DFT results

Within r2SCAN molecular dynamics, the recoil ejection of SiCl from the surface of dimerized Si0.5Ge0.5(100) (2×1) precovered with one H per dimer atom and loaded with an additional 0.8 HCl per nm² (SiCl given a 8.763 eV kick as a whole normal to and out of the surface, 1 Si-Si and 2 Si-Ge bonds to the surface, Si lying 1.93 Å below the top atom, 1.22 nm² lateral cell, 0 K, one MD run) is found to have a magnetic moment enclosed by the atom-centred spheres of the SiCl at a simulation time of 10.02 fs of 0.00 μ_B, a magnetic moment enclosed by the atom-centred spheres of the SiCl at a simulation time of 20.92 fs of 0.00 μ_B, a magnetic moment enclosed by the atom-centred spheres of the SiCl at a simulation time of 35.04 fs of 0.00 μ_B, a magnetic moment enclosed by the atom-centred spheres of the SiCl at a simulation time of 50.44 fs of 0.01 μ_B, a magnetic moment enclosed by the atom-centred spheres of the SiCl at a simulation time of 70.24 fs of 0.00 μ_B and a magnetic moment enclosed by the atom-centred spheres of the SiCl at a simulation time of 92.24 fs of 0.00 μ_B.